First-principles data

| Crystal | Symmetry | Case | Method | Vacancy-induced Δμ_tot [μB] |
|---|---|---|---|---|
| ScVO3 | #73 | neutral vanadium vacancy | r²SCAN+U | -5 |
| LaPdIn | #189 | neutral La vacancy | r²SCAN | 0.00 |
| YSb3Te6 | R3m | neutral Sb vacancy | r²SCAN | 0.00 |
| strontium orthoplumbate (Sr2PbO4) | #55 | neutral O vacancy | r²SCAN | 0.00 |
| NaPd3S4 | #223 | neutral S vacancy | r²SCAN | 0.00 |
| BaCu2Te2 | #62 | neutral Cu vacancy | r²SCAN+rVV10 | 0.00 |
| Ca5Ge3O11 | #12 | neutral O vacancy | HSE | 0.00 |
| Ti2Al4C5 | R-3m | neutral C vacancy | r²SCAN | 0.00 |